{"compound": "Al8P4As3Sb", "space_group": "P3m1", "system": "-2.25% uniaxial strain along [11-20]", "method": "DFT-HSE06", "theoretical Eg (direct) [eV]": 1.056, "elastic strain energy [meV/atom]": 4.487, "uniaxial stress (tension positive) [GPa]": -2.865}